- Si(100)-(2×1):Cl with Cl–Si–Si–Cl dimers, O atom (bonded to Ru; one of 2 alike) of intact adsorbed RuO4, coverage 0.85 per nm²: r2SCAN on r2SCAN+rVV10 geometries (remark: at best metastable, as a reacted form is lower; a bond of the surface opens; less sure, as electrons probably drifted into a level that the hole pulls down) Bader charge of O (with the core hole, counting its charge) -0.41 e, adsorbate's gain of Bader electrons with the core hole (which overstates the charge transfer) 0.44
- amorphous SiO2 with 4.1 F/nm², ligand transfer F* + SiCl2(CH3)2 → Cl* + SiFCl(CH3)2, which hands Cl to a top Si atom (originally bonded to 3 O and 1 F), 1.45 nm² cell: rev-vdW-DF2//r2SCAN+rVV10 (remark: not checked against measurements; one patch of a glass that a learned potential made) adsorption energy before reaction (negative if bound) -0.47 eV, reaction energy (from the separated reactants to the separated products) 0.10 eV, reaction energy (from the separated reactants to the adsorbed products, before desorption) -0.07 eV, desorption energy of the gaseous product 0.16 eV
- gas-phase dissociative attachment (e + SiF4(NH3) → F + SiF3(NH3)⁻, anion made up of weakly associated fragments): B2GP-PLYP-D3(BJ)//ωB97X-D3(BJ) (remark: not checked against measurements) thermochemical threshold energy at 0 K 4.64 eV
- epsilon-TiH2 [I4/mmm], r2SCAN structure: PBEsol + Boltzmann transport with a constant mean free path (remark: the same calculation in r2SCAN missed its lab check) ordinary weak-field Hall coefficient at 295 K (negative if electron-like) (field along a) -0.783 ×10⁻¹⁰ m³/C, ordinary weak-field Hall coefficient at 295 K (negative if electron-like) (field along c) -5.44 ×10⁻¹⁰ m³/C, ordinary weak-field Hall coefficient at 295 K (negative if electron-like) (averaged over directions) -2.34 ×10⁻¹⁰ m³/C
- gas-phase negative ion formation via e⁻ + MgCl(OH) → Mg(OH)⁻ + Cl: B2GP-PLYP-D3(BJ)//ωB97X-D3(BJ) (remark: not checked against measurements) thermochemical threshold energy at 0 K 3.67 eV
- isolated neutral Br–Zr atom pair, lowest electronic state found, relative to the separate atoms: scalar-relativistic Hartree-Fock (remark: not checked against measurements) interaction energy (1.3 Å apart) 57.87 eV, interaction energy (1.4 Å apart) 39.03 eV, interaction energy (1.5 Å apart) 25.76 eV, interaction energy (1.6 Å apart) 16.51 eV, interaction energy (1.8 Å apart) 5.564 eV, interaction energy (2 Å apart) 0.269 eV
- ScRhSi2 [Pnma], r2SCAN structure, axes b < a < c: r2SCAN+SOC + Boltzmann transport with a constant mean free path (remark: not checked against measurements) transverse orbital magnetoresistance Δρ/ρ (averaged over three axes, with field times mean free path at 100 T nm) 3.5 %, transverse orbital magnetoresistance Δρ/ρ (averaged over three axes, with field times mean free path at 1000 T nm) 81 %, longitudinal orbital magnetoresistance Δρ/ρ (averaged over three axes, with field times mean free path at 100 T nm) 1.3 %, longitudinal orbital magnetoresistance Δρ/ρ (averaged over three axes, with field times mean free path at 1000 T nm) 19 %
- pristine W(110), surface W atom (bonded to 10 W, and to Ga and C of the adsorbate; 0.1 Å above the adsorbate-free surface's top heavy atom) beside reacted GaEt3 (split into C4H10Ga (on W) and C2H5 (on W)), coverage 0.88 per nm²: r2SCAN ΔSCF on r2SCAN+rVV10 geometries (remark: its lab check passed, but had no case like this; other products may be lower) core-level W 4f7/2 binding energy (from the Fermi level, calibrated to one measured line) 31.35 eV, core-level W 4f7/2 binding-energy shift (relative to the substrate's own line) -0.04 eV, initial-state part of the W 4f7/2 shift (relative to the substrate's own line) 0.10 eV, final-state (screening) part of the W 4f7/2 shift (relative to the substrate's own line) -0.14 eV
- Ru [P63/mmc], unsupported (10-10) film with a thickness of 0.7 nm, made, 6 atomic layers, both faces Ru-terminated and cut 0.78 Å above the next layer: PBEsol on rescaled r2SCAN geometries (remark: functionals differ widely on its moments) density of states at the Fermi level 1.64 states/(eV atom)
- splitting of surface-bound NH into adsorbed hydrogen and nitrogen atoms on Si-terminated tetragonal WSi2(112): optB88-vdW//rev-vdW-DF2 (remark: not checked against measurements) reaction energy (each species adsorbed separately) -0.17 eV
- an adlayer of atomic N on Si-terminated NbSi2(10-12), 1.53 nm² cell: optB88-vdW//rev-vdW-DF2 (remark: not checked against measurements; the surface itself rearranges; lies above a mixture of thinner and denser layers in rev-vdW-DF2) mean formation energy per adsorbate (7.8 per nm², against N2(g)) -0.97 eV, mean formation energy per adsorbate (9.8 per nm², against N2(g)) -0.93 eV
- In-Ga-Zn oxide (amorphous, 5:1:6 metal atomic ratio), O atom (bonded to 1 In and 3 Zn; 3.11 Å from the defect) at interstitial H (charge -1; as a hydroxyl; nearest metals Zn at 2.3 Å, In at 2.6 Å, In at 2.8 Å, Zn at 2.9 Å and In at 2.9 Å): r2SCAN meta-GGA (remark: such values missed their lab check; a learned potential made the glass; it may ionize in a larger cell; metals trap two of the electrons, and in HSE06 such forms are almost never as stable as charge +1) quadrupole coupling C_Q of ¹⁷O -3.25 MHz, field-gradient asymmetry η 0.84
- missing O atom near the interface of amorphous Al2O3 with amorphous In3GaZn2O8, 1.4 Å into the amorphous In3GaZn2O8 from interface 2, at a site bonded to 1 Ga + 2 In + 1 Zn: HSE06 hybrid DFT (remark: one site in one model; this method missed its lab check) isotropic In-115 hyperfine coupling of the atom with the most spin (charge state +1) 5701.8 MHz
- the reaction N2H4* + F* → NH2NH* + HF* on Mo(110): RPBE//rev-vdW-DF2 (remark: not checked against measurements) reaction energy (each species adsorbed separately) 0.34 eV
- tetragonal (P42/nmc) Hf0.5Zr0.5O2 with Yb on 6.25% of the cation sites and compensating vacancies on 1.56% of the O sites, stress-free, one quasi-random Hf15Zr15Yb2O63 cell: r2SCAN+rVV10 effective coordination number of Yb 7.6, mean bond length of Yb 2.290 Å, effective coordination number of Hf 6.6, mean bond length of Hf 2.138 Å, effective coordination number of Zr 6.9, mean bond length of Zr 2.162 Å
- amorphous Al2O3 with 7.2 F atoms/nm², C atom (in C2H6Ga; bonded to 3 H and Ga; one of 2 alike) of reacted GaMe3 (split into C2H6Ga (on F) and CH3 (on Al)), coverage 0.90 per nm²: r2SCAN ΔSCF on r2SCAN+rVV10 geometries (remark: not checked against measurements; one small patch, and a learned potential made the glass; the surface is metastable, as it has a lower form; other products may be lower) core-level C 1s binding-energy shift (relative to C bonded to 3 H and Ga in gaseous GaMe3) 1.33 eV, initial-state part of the C 1s shift (relative to C bonded to 3 H and Ga in gaseous GaMe3) 2.15 eV, final-state (screening) part of the C 1s shift (relative to C bonded to 3 H and Ga in gaseous GaMe3) -0.82 eV
- In-Ga-Zn oxide (amorphous, 1:1:2 metal atomic ratio), O atom (bonded to 2 Ga and 1 Zn; to 1 In, 1 Ga and 2 Zn without the defect; 1.58 Å from the defect) at an O vacancy (charge +2; the missing O was bonded to 2 Ga and 1 Zn; nearest metals Ga at 1.7 Å, Zn at 1.9 Å, Ga at 1.9 Å, Zn at 3.3 Å and In at 3.3 Å): HSE06 on r2SCAN geometries (remark: such values missed their lab check; a learned potential made the glass; the structure isn't a minimum in HSE06; includes a lasting rearrangement of the glass) quadrupole coupling C_Q of ¹⁷O 4.79 MHz
- an adlayer of OH on Pt(111), 1.29 nm² cell: RPBE//rev-vdW-DF2 (remark: at best metastable in rev-vdW-DF2) mean formation energy per adsorbate (7.0 per nm², against H2O(g) and H2(g)) 0.92 eV, mean formation energy per adsorbate (15.5 per nm², against H2O(g) and H2(g)) 1.13 eV
- freestanding rutile-type SnO2 (P42/mnm) nanosheet with (101) faces and a thickness of 6 cation layers, with 1 NH3 taken up on each face per 27 Å² cell: r2SCAN on r2SCAN+rVV10 geometries (remark: not checked against measurements) surface energy (mean of both faces, relative to the crystal and free NH3 at 0 K) 0.72 J/m2, energy relative to the bulk rutile (P42/mnm) phase and free NH3 at 0 K 203.7 meV per cation, energy change from the bare film (per NH3 taken up, negative if favorable) -1.702 eV
- adsorbate-free NiO(100), reaction Ni(HCOO)* + HCOOH(g) → Ni(HCOO)2* + H* (on O) at a top Ni atom (originally bonded to 5 O), 1.38 nm² cell: HSE06-D3(BJ)//r2SCAN+rVV10 (remark: not checked against measurements) reaction energy of the ligand's uptake -0.68 eV
- the gas-phase dissociation SeH(SiH3)⁻ → Se(SiH3) + H⁻: ωB97M-V//ωB97X-D3(BJ) (remark: not checked against measurements; the ion is at best metastable) dissociation energy at 0 K 2.16 eV
- interstitial H near the interface of nitrided SiO2 on 4H-SiC(11-20), 5.3 Å into the 4H-SiC from interface 2, bonded to 1 C + 1 Si at charge +1, bonded to 4 Si at charge -1: r2SCAN meta-GGA (remark: one site in one model; a metastable level in HSE06; the same calculation in HSE06 missed its lab check) transition level above valence band of 4H-SiC (+1/0) 1.97 eV
- Hf(NMe2)4 adsorbed on bare α-MoO3(010), coverage 0.77 per nm², intact: r2SCAN+rVV10 (remark: the gap nearly closes, so it's sensitive to the cell and method) net Bader charge on the adsorbate 0.99 e, vacuum level shift on adsorption -2.16 eV, magnitude of the adsorbate's Hirshfeld spin moment 0.97 μB
- gas-phase dissociative ionization e⁻ + GaMe(CF3) → GaMe + CF3⁺ + 2 e⁻: ωB97M-V//ωB97X-D3(BJ) (remark: not checked against measurements) thermochemical threshold energy at 0 K 10.36 eV